Computed values

crystal	symmetry	case	theory	V/N [A^3/atom]
Co3Fe5	No. 229	+3% isotropic strain within the (111) plane	PBEsol	11.5
WSSe	No. 187	-1% isotropic strain within the (0001) plane	PBE+D3(BJ)	18.2